Computed values

Sc2Ge2S5, N-for-S substitution (next to 6 Ge) in a sheet, 5% N doping
functional: PBE
height between the outermost atoms: 12.26 Å
mean distance from the doped site to its 6 nearest neighbours: 2.498 Å
change in area per atom: -0.548 %

Ta3Nb3CN2 [No. 143]
functional: r2SCAN
volume: 13.5 Å³ per atom

TaS2 [R-3m]
functional: PBE
density of states within about 0.2 eV of the Fermi level: 0.475 states/eV per atom

AlSb, slab cut parallel to the (110) plane, ~9 Å thick
functional: SCAN
theoretical band gap: 0.98 eV

PbGeAs2 [Cm], sheet, 1 layer
functional: PBE+D3(BJ)
formation energy: 0.28 eV per atom

Rb2PdTe2 [No. 71], (100) face, thickness t = 4.0 Å
functional: LDA
work function: 3.73 eV

Si [No. 166], substitutional P impurity, -2% equibiaxial strain parallel to (111), P doping level 6.25%
functional: PBEsol
lattice constant a: 3.766 Å
lattice constant c: 9.483 Å
mean distance from the doped site to its 4 nearest neighbours: 2.341 Å
change in volume per atom: -0.235 %

Zr2Si2SO7 [Cm]
functional: LDA
hole mass (harmonic mean over directions): 1.482 m_e